DFT results

1. CoNi5Cu4 (110) surface in P4/mmm, tetragonal, 7.0 Å thick: r2SCAN meta-GGA E_surf 2.21 J m⁻²